crystal  system  method  remark  d(S-H), q = 0 [Å]  harmonic S–H stretching wavenumber in charge state 0 [cm-1]  anharmonic S–H stretch-mode frequency at charge state 0 [cm-1]  harmonic S–D stretching frequency, charge state 0 [cm-1]  ν_anh(S-D), charge 0 [cm-1]
a Ge dangling bond (backed by two Ge and one Si) with added SH near the interface of SiO2 on relaxed Si0.25Ge0.75(001)  0.5 Å into the Si0.25Ge0.75 from interface 2  r²SCAN  one site in one model; its depth differs with its charge; this method missed its lab check  1.342  2685  2590  1928  1879
As dangling bond (backed by two Ga) with added SH near the interface of Al2O3 on As-terminated GaAs(001)  0.7 Å into the GaAs from its upper (001) interface with Al2O3, arsenic-terminated (interface 1)  r²SCAN  one site in one model; the passivant doesn't stay bonded at the defect; the defect moves or rebonds away from this site; this method missed its lab check  1.342  2660  2555  1910  1856